Calculated properties

A nanosheet of W3MoS7Te (space group #8) (2 layers) was studied in PBE0@PBE (remark: doubtful), where its CBM depth below vacuum equals 3.01 eV. Ti on the Re site in Re2Al (space group #139) (1 in 18) was studied in LAK, where its density of states within about 0.4 eV of the Fermi energy equals 0.410 states/eV per atom. the Pd2Au3 (100) surface (space group #12) (4.0 Å film) was studied in rev-vdW-DF2 (remark: doubtful: it includes the strain energy of another functional's geometry), where its γ_surf equals 1.53 J m-2. WReO6 (space group #123) was studied in PBE (remark: doubtful), where its density of states within about 0.4 eV of the Fermi energy equals 0.161 states/eV per atom. A sheet of 3R-TaSe2 (space group R3m) (1 layer) was studied in PBE+D3(BJ), where its density of states within about 0.2 eV of the Fermi energy equals 0.802 states/eV per atom. A neutral La vacancy in LaTeCl (space group #62) (24-atom cell) was studied in revPBE+D3(BJ) (remark: doubtful), where its total spin magnetic moment of the cell equals 1.091 μ_B. the β1-NiZn (110) surface (space group #123) (7.5 Å film) was studied in r2SCAN, where its density of states within about 0.2 eV of the Fermi energy equals 0.484 states/eV per atom. the A-type lanthana (001) surface (18.1 Å film) was studied in PBEsol, where its γ_surf equals 0.77 J m-2.